DFT results

HISS gives Y3Ta6ON11 in Cm (middle pair) (remark: doubtful: it includes the strain energy of another functional's geometry) an energy change ΔE on forming the pair from isolated defects of 0.069 eV.